Computed values

A 2D slab of Bi5SbSe9 was studied in PBEsol, where its CBM depth below vacuum equals 5.06 eV.

Within PBEsol, the Y_{Zr} defect (site 2 of 2) in orthorhombic ordered Hf0.25Zr0.75O2 (Pmm2) (1 out of 6) is found to have a unit cell dimension a of 3.612 Å, a b of 7.245 Å, a cell parameter along the c axis of 5.159 Å, an average distance from the impurity site to the 4 nearest atoms of 2.239 Å and a lattice volume change on a per-atom basis of 2.094 %.